## 4H-carborundum, point defect Ga$_{\mathrm{Si}}$, 4H polytype, charge 0, spin 1/2, on the hexagonal site of Si, about C1 symmetry, nucleus: C with 4 Si at 1.89 to 1.91 Å, 2.98 Å from the atom with the most spin
PBEsol on HSE06 geometries results
carbon-13 contact hyperfine coupling: 3.81 MHz
dipolar ¹³C hyperfine coupling constant T (A∥ = a$_{iso}$ + 2T): 6.02 MHz
integrated spin magnetization in the atom's Voronoi volume: 0.055 electrons